Computed values

ordered GeS0.25Se0.75 (Pm), +1% (001) biaxial strain by rev-vdW-DF2 → hole mass (harmonic mean over directions) 0.484 m_e, energy relative to the unstrained cell 1.196 meV/atom, mean in-plane stress, positive in tension 0.923 GPa
CsTlCl3 (Fm-3m), +2% uniaxial strain along [110], other dimensions held by PBEsol → hole mass (harmonic mean over directions) 0.556 m_e, energy relative to the unstrained cell 0.846 meV/atom, uniaxial stress, positive in tension 0.499 GPa